Simulation summary

## IGZO in P2/m, no. 10, O_i center, Ga and Zn ordered in rows, charge 0, on the O site with 1 Ga at 1.94 Å and 3 In at 2.21 to 2.23 Å, atom: O with 2 Ga at 1.87 to 1.90 Å and 1 Zn at 1.97 Å, 4.7 Å from the defect
PBEsol ΔSCF on r²SCAN geometries results
remark: such values missed their lab check
O 1s core-level shift relative to the same site in the perfect crystal: -0.20 eV
ΔEB(O 1s) relative to the perfect-crystal O site average: 0.07 eV

## amorphous SiO2 with 4.1 OH per nm², reaction AcOH → OAc* + H* (by O-H scission, opening one of the surface's Si-O bonds; AcOH = acetic acid), 1.45 nm² cell
ωB97M-V//r²SCAN+rVV10 results
remark: r2SCAN+rVV10 missed its lab check on barriers; a lower path may exist; one patch of a glass that a learned potential made; the slab has a lower form
Ea from the adsorbed state: 1.54 eV
energy of the transition state with respect to the separated reactants: 0.48 eV